compound & case & method & shortest bond length from Zn to the ligand's phosphoryl O [Å] & longest bond length from Zn to the ligand's phosphoryl O [Å] & shortest Zn–O(water) distance [angstrom] & longest Zn–water bond distance [angstrom] \\
\hline
[Zn(P$_{2}$O$_{7}$)(H$_{2}$O)$_{4}$]²⁻ dissolved in water & octahedral, singlet, ligand bound by 2 phosphoryl O; ligand, in any protonation state: pyrophosphate & B3LYP-D4/C-PCM with no outer waters & 2.051 & 2.063 & 2.166 & 2.187 \\